First-principles data

We ran HSE06 on an Al atom (bonded to 5 O at 1.78 to 2.02 Å; 4.0 Å from the defect's centre; 0.1 Å into the amorphous InGa3Zn2O8 from the interface) at an O vacancy with added S (charge +6; 0.3 Å into the amorphous InGa3Zn2O8 from the interface) in a stack of a-Al2O3/a-InGa3Zn2O8 stack (remark: one small model of the interface; includes a wider rearrangement of the stack; an unsure alignment; atoms move off their sites; the passivant doesn't stay bonded at the defect) and found that its intrinsic-atomic-orbital (IAO) charge of Al (ground state) is 1.29 e.